Calculated properties

| Compound | Space group | System | Functional | Theoretical energy gap [eV] |
|---|---|---|---|---|
| BaPbSn2O6 | Amm2 | +1.6% (001) biaxial strain, out-of-plane dimension fixed | MS2 | 0.7 |